First-principles data

Formula, Space group, Method, Result
Ga4Pd3TiY2, P-4m2, r2SCAN meta-GGA, Y 4d contribution to N(EF) in states per eV per Y atom 0.62; Ti 3d contribution to N(EF) in states per eV per Ti atom 1.52; Pd 4d contribution to N(EF) in states per eV per Pd atom 0.29; Ga 4s contribution to N(EF) in states per eV per Ga atom 0.052; Ga 4p contribution to N(EF) in states per eV per Ga atom 0.50
ZnCu6O8, Fm-3m, r2SCAN meta-GGA, ε′(633 nm) 4.1; ε2 at 633 nm 5.8
GaInS3, C2/m, r2SCAN+rVV10, mh* (DOS) 4.7 mₑ; NV (300 K) 2.6e+20 cm^-3; energy spacing of the two uppermost valence bands 0.20 eV
NH4AsO2, P21/c, r2SCAN+rVV10, average N Bader charge -1.26 e; average H Bader charge 0.51 e; average As Bader charge 1.76 e; average O Bader charge -1.26 e
AgYBaTe2Se, C2/m, r2SCAN+rVV10, 46 component of the elastic stiffness tensor in Voigt notation 0.3 GPa
KHgPuS3, Cmcm, r2SCAN+rVV10, c-axis electron effective mass 2.2 mₑ; electron effective mass along the a axis 6.6 mₑ
Pd8Cr2Mg, C2/m, r2SCAN meta-GGA, worst-axis ρ0λ 26.7 ×10⁻¹⁶ Ω m²
Ga2BaAs2, P2/m, r2SCAN+rVV10, hole effective mass mh* at 17° from [100] 0.11 mₑ; mh* (∥ b) 0.42 mₑ; hole eff. mass (17° from ab-plane normal) 0.56 mₑ
thallium tantalum selenide, I-43m, r2SCAN+rVV10, average Tl Bader charge 0.56 e; average Ta Bader charge 1.80 e; average Se Bader charge -0.87 e
CeY3Ru3, R3m, r2SCAN meta-GGA, "unscreened plasma frequency 2.95 eV; rms electron group velocity at EF 3.74 ×10⁵ m/s; ρλ 22.6 ×10⁻¹⁶ Ω m²; lowest plasma frequency ωp 2.94 eV; ωp,max 2.96 eV; product of bulk resistivity and mean free path (ρ0λ) along the optimal axis 22.3 ×10⁻¹⁶ Ω m²"
Ag2PdBr4, Cmce, HSE06 hybrid DFT, calculated lowest direct bandgap 1.82 eV; calculated Eg (with SOC) 1.64 eV
TcK3Rb2O6, C2/m, r2SCAN meta-GGA, electron density-of-states effective mass 2.6 mₑ; electron effective density of states (Nc) at 300 K 1e+20 cm^-3; energy separation between the two lowest conduction bands 0.11 eV; hole effective mass 11 mₑ; mh* (DOS) 20 mₑ; NV (300 K) 2.3e+21 cm^-3